Simulation summary

HfLi₂Na₂O₄ (space group C2/m), neutral sodium vacancy, 27-atom simulation cell, with respect to the elemental phases by vdW-DF-cx (remark: doubtful: it includes the strain energy of another functional's geometry) -> formation energy E_f 3.89 eV
AlCu₁₁ (space group P6̄2m), (101̄0) surface, t_film = 7.6 Å by r²SCAN -> surface energy per unit area 1.85 J/m²